Computed values

We ran DFT (r2SCAN) on InKO₂ (R3̄m) and found that its r2SCAN electronic dielectric constant is 3.59.
When TaCu₂KSe₄ (Ama2) is calculated with DFT (r2SCAN), the r2SCAN electronic dielectric constant is 5.57.
We ran DFT (r2SCAN) on ZnKSb (P6₃/mmc) and found that its r2SCAN electronic dielectric constant is 9.38.
When TaCu₂RbSe₄ (Ama2) is calculated with DFT (r2SCAN), the r2SCAN electronic dielectric constant is 5.45.